r2SCAN run on Cu₂GeHgSe₂Te₂ [Fmm2], biaxial ε∥ = +1.6%, (010) plane finished: near-Fermi-level density of states (DOS, window half-width ≈ 0.2 eV) = 0.098 states/eV per atom, energy relative to the unstrained structure = 4.118 meV/atom, average of the two in-plane principal stresses (tension taken as positive) = 1.553 GPa
vdW-DF-cx run on VAu2 [Immm] (remark: not the ground state; doubtful: it relaxed to a cell whose proportions differ from the given one's by over 8%) finished: near-Fermi-level density of states (DOS, window half-width ≈ 0.2 eV) = 1.196 states/eV per atom, mean Fermi speed = 2.105 10⁵ m/s, spin polarization P close to the Fermi level = 75.15 %, largest single-site spin moment (m_max) = 1.740 Bohr magnetons
r2SCAN run on YZrLi₂ intermetallic [Fm3̄m], constrained to the YZrZn₂ lattice finished: near-Fermi-level density of states (DOS, window half-width ≈ 0.2 eV) = 1.188 states/eV per atom, Drude plasma energy ħω_p averaged over directions = 3.915 eV, ρ0λ averaged over transport directions = 11.20 10⁻¹⁶ Ω m²
vdW-DF-cx run on VRh₂Cu intermetallic [Ama2] finished: near-Fermi-level density of states (DOS, window half-width ≈ 0.2 eV) = 0.538 states/eV per atom
PBEsol run on Ge₃Ru₂Si [P3m1], constrained to the Sn₂SiGe₃ lattice (remark: doubtful: a control may not isolate what it is meant to, or may not be quite as described) finished: near-Fermi-level density of states (DOS, window half-width ≈ 0.2 eV) = 0.720 states/eV per atom, Drude plasma energy ħω_p averaged over directions = 3.050 eV, ħω_p,ab = 3.727 eV, c-axis Drude plasma frequency = 0.372 eV, ρ0λ averaged over transport directions = 19.41 10⁻¹⁶ Ω m², basal-plane ρλ = 13.07 10⁻¹⁶ Ω m²
HSE06 run on B2 CoGa, biaxial ε∥ = +2%, (111) plane finished: near-Fermi-level density of states (DOS, window half-width ≈ 0.2 eV) = 0.287 states/eV per atom, mean Fermi speed = 3.943 10⁵ m/s, energy relative to the unstrained structure = 10.80 meV/atom, average of the two in-plane principal stresses (tension taken as positive) = 7.343 GPa
HSE06 run on HfPdAgGa intermetallic [F4̄3m], constrained to the HfPdCuGa lattice finished: near-Fermi-level density of states (DOS, window half-width ≈ 0.2 eV) = 0.244 states/eV per atom, mean Fermi speed = 6.834 10⁵ m/s
HSE12 run on GeIn₄S₃ [I4/mmm] finished: near-Fermi-level density of states (DOS, window half-width ≈ 0.2 eV) = 0.218 states/eV per atom, arithmetic mean of the Voigt and Reuss shear moduli = 36.43 GPa, polycrystalline Young's modulus (Hill) = 92.91 GPa, elastic stiffness constant C11 = 122.5 GPa, elastic stiffness constant C12 = 41.23 GPa, elastic stiffness constant C13 = 40.76 GPa
PBEsol+D3(BJ) run on Cu₄P (copper phosphide) [I4/m] finished: near-Fermi-level density of states (DOS, window half-width ≈ 0.2 eV) = 0.291 states/eV per atom
mTASK run on Ag₂Zn intermetallic [Fmmm] finished: near-Fermi-level density of states (DOS, window half-width ≈ 0.2 eV) = 0.238 states/eV per atom, mean Fermi speed = 13.06 10⁵ m/s
r2SCAN run on Ni₂B (nickel boride) [I4/mcm], +2.4% strain applied along the [001] axis finished: near-Fermi-level density of states (DOS, window half-width ≈ 0.2 eV) = 0.558 states/eV per atom, energy relative to the unstrained structure = 4.344 meV/atom, uniaxial normal stress (compression negative) = 6.826 GPa
mBEEF run on Ca₂CuAuO₄ (calcium copper gold oxide) [P4/mmm] finished: near-Fermi-level density of states (DOS, window half-width ≈ 0.2 eV) = 0.640 states/eV per atom
SOGGA run on Ti₄ZnInO₂ (titanium zinc indium oxide) [P6̄m2] finished: near-Fermi-level density of states (DOS, window half-width ≈ 0.2 eV) = 0.645 states/eV per atom
LDA run on HfMoS3Te [P3m1], at 4 GPa finished: near-Fermi-level density of states (DOS, window half-width ≈ 0.2 eV) = 0.648 states/eV per atom
r2SCAN+rVV10 run on WMoIrNi intermetallic [Pmmm] finished: near-Fermi-level density of states (DOS, window half-width ≈ 0.2 eV) = 0.613 states/eV per atom, mean Fermi speed = 4.418 10⁵ m/s
LDA run on LuIr intermetallic [P6₃/mmc], +2.4% strain applied along the [0001] axis finished: near-Fermi-level density of states (DOS, window half-width ≈ 0.2 eV) = 0.923 states/eV per atom, mean Fermi speed = 3.329 10⁵ m/s